First-principles data

LDA gives Mo4IrCoSi2 in P-4m2 (remark: doubtful: it includes the strain energy of another functional's geometry) an energy of formation of -0.1 eV/atom.

MACE-MPA-0+D3(BJ) (machine-learned potential) gives ScPb2TaO6 in I4/m a volume of 14 Å³/atom.

r2SCAN predicts that Ni7Sn in Fm-3m, No. 225 (under 4.5 GPa pressure) has a density of states within about 0.2 eV of the Fermi level of 0.997 states/eV per atom, a spin polarisation near the Fermi level of -65.47 % and a largest spin moment on one atom of 0.834 μB.

PBEsol gives CuAlF4 in P-43m, No. 215 (under 4 GPa pressure) a lowest optical phonon at the zone centre (negative if imaginary) of 64.19 cm⁻¹ and a birefringence (extraordinary less ordinary index) of 0.000.